DFT results

DFT (PBEsol) predicts that Pd3YGe [No. 99] has a DOS near E_F (about ±0.2 eV) of 0.538 states/eV per atom, a VRH shear modulus G of 48.39 GPa, a Young's modulus (Voigt–Reuss–Hill average) of 129.0 GPa, a C11 of 179.6 GPa, a C12 of 84.11 GPa and a C13 of 107.5 GPa.